crystal; case; functional; remark; log10(k_reverse [s⁻¹]) at 125 °C, incl. ZPE; log10(k_reverse [s⁻¹]) at 400 °C, incl. ZPE
N dangling bond (backed by two Si) near the interface of Si₃N₄ on the polar faces of GaN; 2.4 Å into the amorphous Si3N4 from interface 2, the N face, (000-1), of GaN against Si3N4, total charge +1, reaction: N-H + H on an anion → bare N + H2; HSE06 + transition-state theory with a kT/h prefactor; "one path at one site in one model; the atom ends bonded to another, not bare; not checked against measurements"; 1.0; 6.1
normal O site near the interface of an amorphous SiO₂ film on amorphous InGaZnO₄ (model 2); 5.7 Å into the amorphous SiO2 from interface 2, total charge +1, reaction: O-H → H on another O, sought towards the channel's middle; r2SCAN + transition-state theory with a kT/h prefactor; "one path at one site in one model; not checked against measurements"; 10.3; 11.6
near-interfacial V_O in an amorphous Al₂O₃/InGaZn₄O₇ bilayer, both layers amorphous; 0.7 Å into the amorphous Al2O3 from interface 1, total charge +2, reaction: H in the O vacancy + H on a nearby anion → the vacancy + H2; HSE06 + transition-state theory with a kT/h prefactor; "one path at one site in one model; the H2 is bound to the site; not checked against measurements"; 4.7; 8.3
Si DB backed by three Si atoms near the Si(001)/Al₂O₃ interface; 0.9 Å into the Si from interface 1, the upper (001) face of Si against Al2O3, total charge 0, reaction: Si• + HF → Si-F + H; r2SCAN + transition-state theory with a kT/h prefactor; "one path at one site in one model; the released atom ends up bonded, not free; more than one step, with one saddle converged; not checked against measurements"; 8.4; 10.5